DFT results

| crystal | space group | method | ΔE_f [eV per atom] |
|---|---|---|---|
| Ca2InSn | P21/m, monoclinic | DFT (r2SCAN) | -0.68 |
| C7H7ClN2 | Cc, monoclinic | r2SCAN+rVV10 | -0.11 |
| La2PdPt4As3 | P-4m2, tetragonal | DFT (r2SCAN) | -0.94 |
| PuSbO5 | C2/c, monoclinic | r2SCAN+U | -2.30 |
| Cs2HgBr3Cl | Immm, orthorhombic | r2SCAN+rVV10 | -1.51 |
| Ti2VSn | P4/mmm, tetragonal | DFT (r2SCAN) | -0.25 |
| Ca8PtN4 | F-43m, cubic | DFT (r2SCAN) | -0.84 |
| Ca2Rh2GeSi | P4mm, tetragonal | DFT (r2SCAN) | -0.86 |
| Ag3Mn4ZrO12 | Im-3, cubic | r2SCAN+U | -1.63 |
| Mg3Cu2 | R-3, rhombohedral | DFT (r2SCAN) | -0.01 |
| Fe2CoB2 | P4/mbm | DFT (r2SCAN) | -0.23 |
| Rb2Sr2NpO6 | C2/m, monoclinic | DFT (r2SCAN) | -2.79 |